Computed values

formula	symmetry	theory	remark	highest optical phonon frequency at Γ [cm-1]
NbLi₂O₃	#12	r²SCAN	without LO-TO splitting	685
hexagonal barium dichloride	-	r2SCAN+rVV10	without LO-TO splitting	227